Computed values

Calculations on an O atom (bonded to 2 Ga and 1 Zn at 1.84 to 2.06 Å) in low-density a-InGaZnO<sub>4</sub> (ρ = 5.24 g/cm³) (defect-free, quenched sample 8) with r2SCAN meta-GGA (remark: such values missed their lab check; a learned potential made the glass) yield a ¹⁷O quadrupolar coupling constant C_Q of 5.80 MHz and a quadrupolar asymmetry parameter η<sub>Q</sub> of 0.54.